Computed values

At the r²SCAN level, orthorhombic Rb4MgZnO4 (I222) (temperature: 300) shows a largest principal value of the r2SCAN BTE lattice thermal conductivity tensor at 300 K of 2.23 W/m·K, an isotope-pure κph at T = 300 K, averaged over directions (BTE, r2SCAN) of 1.29 W/m·K, a Γ_4ph/Γ_total of heat-carrying phonons at 300 K (r2SCAN, BTE) of 18 % and a phonon MFP at 50% of cumulative κL at 300 K from the Boltzmann transport equation with r2SCAN of 3.0 nm.